At the r2SCAN meta-GGA level, Hf₃MoC₄ in Pm3̄m, No. 221 shows a bulk modulus of 274 GPa.

At the PET-OMat-S (machine-learned potential) level, Ca3Cd2As4 in C2/m shows a bulk modulus of 43 GPa.